Computed values

rocksalt barium sulphide; HSE06; calculated lowest direct band-gap energy E_dir: 3.369 eV; vs lab value: smallest direct gap 3.94 eV (NaCl structure, 2 K, at X)
In4GaAlN6 (P3m1); PBEsol (remark: doubtful: the gap is so narrow that the bands may be inverted); hole effective mass (harmonic mean over directions): 0.120 mₑ
TiHfPb2O6 (Pmm2), +2.4% (001) biaxial strain, out-of-plane dimension fixed; r2SCAN; calculated lowest direct band-gap energy E_dir: 2.724 eV
Mg3Ag (P6_3/mmc); PBEsol; enthalpy of formation: -0.1 eV per atom
fluorite-type silicon dioxide (Fm-3m); CHGNet 0.3.0 (machine-learned potential); total energy with respect to the Cc structure: 1176 meV/atom
Bi2Sb2SeTe5, sheet; PBE+D3(BJ); electron affinity (EA): 4.4 eV
MoW2O9 (Cmmm), shear strain of +2.25% between the [100] and [010] directions; HSE06@PBE; calculated band gap: 1.7 eV
ReO3-type molybdic oxide (Pm-3m); r2SCAN; isotropic shear modulus μ (Hill approximation): 123.4 GPa; Young's modulus E in the Hill approximation: 314.3 GPa; elastic constant C11: 589.7 GPa; elastic constant C12: 52.03 GPa; elastic constant C44: 68.82 GPa